Computed values

SrCuZn3 (space group C2/c), Ba substituting for Sr, 1 in 6; r2SCAN+SOC; DOS near E_F (about ±0.4 eV) 0.501 states/eV per atom
tetragonal Nb4N5 (space group I4/m), Na dopant on a Nb site (NaNb), 1 out of 16; PBEsol; energy of substitution 3.01 eV
tetragonal Cs2Sr2PAs (space group P4mm), neutral vacant Cs site (VCs) (next to 1 P), 24 atoms per supercell, pure elements as reference; PET-OMat-S (machine-learned potential); defect formation enthalpy ΔH_f 1.23 eV
willemite-type zinc orthogermanate, Cu dopant on a Zn site (CuZn) (site 1 of 2), 1 out of 12; optB88-vdW; calculated highest occupied to lowest unoccupied eigenvalue gap 0.207 eV
InBi (space group P4/nmm), Te substituting for Bi, 1 in 16; OFR2 (remark: doubtful: it includes the strain energy of another functional's geometry); energy of substitution -0.53 eV
Sc2InN3 (space group I4/mmm); r²SCAN; calculated energy gap 0.93 eV
PtSSe (space group P-3m1), neutral Se-on-S antisite, 24-atom cell, from the pure elements; r2SCAN+D3(BJ); defect formation enthalpy ΔH_f 0.04 eV
orthorhombic SrCaSn2O6 (space group Pmn2_1), Sb dopant on a Ca site (SbCa), 1 out of 4; HSE06; calculated widest gap in the density of states around E_F 2.612 eV; calculated highest occupied to lowest unoccupied eigenvalue gap 0.000 eV
triclinic Lu4Hf3O12(1 1 0) (space group P-1), 7.8 Å slab; SG4; ionization potential 5.80 eV
monoclinic GeBiGaTe4 (space group C2/m), atomically thin sheet, 2 monolayers; r2SCAN+SOC; ionization potential 4.82 eV
Ga6NAs4Sb (space group Cm); r²SCAN; DOS near E_F (about ±0.4 eV) 0.086 states/eV per atom
orthorhombic FrRb4H5 (space group Immm); r²SCAN; atomic volume 28.6 Å³/atom
tetragonal scheelite bismuth vanadium tetraoxide (space group I4_1/a), Cr dopant on a vanadium site (Cr_V), 1 out of 4; SCAN+rVV10; total magnetic moment per cell 1 μ_B; max. atomic spin moment m_s 0.945 μ_B
orthorhombic Sc3GaO (space group Cmcm); SevenNet-l3i5 (machine-learned potential); formation energy -1.53 eV/atom
Hg4Zn3Te7 (space group Cm); r²SCAN; unit cell dimension a 7.797 angstrom; cell parameter along the b axis 4.501 angstrom; unit-cell parameter c 26.00 angstrom
orthorhombic FeCo3Ni12 (space group Amm2); SevenNet-0 (machine-learned potential); formation energy 0.02 eV/atom
trigonal GeSb4S7 (space group P-3m1), neutral Ge interstitial (Ge_i), 36 atoms per supercell, pure elements as reference; r2SCAN+rVV10 (remark: doubtful: it includes the strain energy of another functional's geometry); defect formation enthalpy ΔH_f 1.86 eV
cubic cadmium monoxide (space group Fm-3m); AM05; DOS near E_F (about ±0.4 eV) 0.306 states/eV per atom
Na3As-type trisodium phosphide(10-10), 4.3 Å slab; HSEsol; ionization potential 2.50 eV
rhombohedral HgMnF6 (space group R-3); HSE06; calculated widest gap in the density of states around E_F 4.402 eV; calculated highest occupied to lowest unoccupied eigenvalue gap 4.402 eV; max. atomic spin moment m_s 2.674 μ_B
trigonal CdZn7S6Se2 (space group P3m1), neutral S-on-Se antisite defect (SSe) (site 2 of 2), supercell size: 48 atoms; r²SCAN; calculated widest gap in the density of states around E_F 1.896 eV; calculated highest occupied to lowest unoccupied eigenvalue gap 1.896 eV
LiYbCu2P2 (space group P-3m1), neutral P-on-Cu antisite, 24-atom cell; r²SCAN (remark: doubtful); DOS near E_F (about ±0.4 eV) 1.489 states/eV per atom
monoclinic ordered Hf0.125Ti0.875N (space group C2/m), vanadium dopant on a Ti site (site 4 of 4), 1 out of 21; SevenNet-0 (machine-learned potential); energy of substitution 1.82 eV
cubic TaRhNi4 (space group F-43m), neutral vacant Ta site (VTa), supercell size: 24 atoms; PBEsol+SOC; DOS near E_F (about ±0.4 eV) 1.526 states/eV per atom; total magnetic moment per cell 0.585 μ_B; max. atomic spin moment m_s 0.033 μ_B